N diffusion toward the bulk at the W(110) surface (N coverage 1.8 atoms/nm², from the most stable surface site to the most stable subsurface site up to 2.15 Å deep) was studied in BEEF-vdW + harmonic transition-state theory on rescaled rev-vdW-DF2 geometries and vibrations, where its decimal logarithm of the rate constant k in reciprocal seconds at 200 °C equals -17.2, its decimal logarithm of the rate constant k in reciprocal seconds at 300 °C equals -11.9 and its decimal logarithm of the rate constant k in reciprocal seconds at 400 °C equals -8.3.

the reaction Co(tmeda)Cl* + Al(CH3)2Cl2* → Co(tmeda)(CH3)Cl* + Al(CH3)Cl2* on Al/Co-terminated CoAl(110) (tmeda: tetramethylethylenediamine) was studied in rev-vdW-DF2 (remark: this method missed its lab check; a bond is so stretched that an adsorbate may be little more than its pieces; a pose with a barely broken bond is lower; the barrier may be far too high, as the path may not begin at the reactant's lowest pose; only an estimate, as no saddle converged), where its barrier height from the separately adsorbed reactants equals 2.84 eV.

Within HISS, interstitial H in amorphous InGaZnO4 (cooled at 3 K/ps) (168-atom sample no. 3, Fermi level at the conduction band minimum, against ½H2) (remark: a learned potential made the glass; not checked against measurements) is found to have a formation energy of the energetically most favourable site, charge +1 of -0.54 eV, a ΔE_f(q = -1) at the lowest-energy site, with q = -1 limited to the hydride of 0.43 eV and an E_form at the most stable site (OH beside 2 trapped e⁻, q = -1) of -0.20 eV.

Within r2SCAN on r2SCAN+rVV10 geometries, a freestanding (001)-oriented monoclinic HfO2 (P21/c) thin film with a thickness of 7 cation layers (bare surfaces) (remark: not checked against measurements) is found to have an E_surf (mean of both faces) of 1.77 J/m^2, a ΔE vs. bulk monoclinic (P21/c) of 416.3 meV per cation and an absolute difference in E_vac between the top and bottom surfaces of 0.02 eV.

Within RPBE//r2SCAN+rVV10, the reaction CH3* + H* → CH4(g) (recombinative desorption) at facing atoms of two dimer rows (Si-CH3 and Si-H) on otherwise bare Si(001)-(2×1) (2.36 nm² supercell) (remark: not checked against measurements; a bare dimer is flat rather than buckled in some state; a state with two lone dangling bonds may have a lower, spin-polarized form) is found to have a reaction energy ΔE_r to the isolated products of 0.91 eV, a reaction energy to the adsorbed products, before desorption of 1.31 eV and an E_des of the gaseous product of -0.40 eV.

the dissociation of adsorbed 1,3-cyclohexadiene into adsorbed cyclo[CH2CHCHCHCHCH] and adsorbed H on Mo(110) (chd: 1,3-cyclohexadiene) was studied in harmonic transition-state theory on r2SCAN+rVV10//rev-vdW-DF2 (remark: the same calculation in rev-vdW-DF2 missed its lab check on barriers), where its base-10 logarithm of the forward reaction rate constant in s⁻¹ at 200 °C equals 11.3, its base-10 logarithm of the forward reaction rate constant in s⁻¹ at 300 °C equals 11.7, its base-10 logarithm of the forward reaction rate constant in s⁻¹ at 400 °C equals 11.9, its log10 of the reverse rate coefficient in s⁻¹ per surface site at 300 °C, for unit coverages of the reacting species equals 5.1 and its log10 of the reactive sticking probability at 300 °C equals 0.0.

the gas-phase dissociative electron attachment e⁻ + YCl2(NCO) → YCl2⁻ + NCO was studied in CCSD(T)//ωB97X-D3(BJ) (remark: not checked against measurements), where its thermodynamic threshold energy at 0 K equals 3.72 eV.

GaAs (F-43m) with 6.25% of the Ga atoms replaced by Sn (1.4×10²¹ cm⁻³) (neutral dopants in a periodic supercell, undoped r2SCAN lattice parameters, without SOC) was studied in HSE06 on r2SCAN geometries (remark: not checked against measurements), where its energy shift of the top of the valence band on doping, with the cores of the host atoms lined up equals -0.055 eV, its fraction of spectral weight preserved at the valence band edge equals 99 %, its percentage contribution of tin to the valence band maximum (VBM) equals 1.8 %, its ΔE_C on doping (host-core aligned) equals -0.132 eV, its Bloch character retained by the conduction band edge equals 97 % and its proportion of the CBM wavefunction residing on Sn equals 5.6 %.